Calculated properties

With r2SCAN meta-GGA, we obtain for LiRu3Si2 (I4/mmm) (element: Si) an avg. screening shift (Si 2p3/2) of -0.09 eV.